DFT results

Crystal	Symmetry	System	Method	Volume [Å3/atom]
AlAs2In2Sb	#44	-2% strain applied along the [001] axis	CHGNet 0.3.0 (machine-learned potential)	29.5
ZnSnSb2	I-42d	-1.2% biaxial strain in the (001) plane	PBEsol	30.7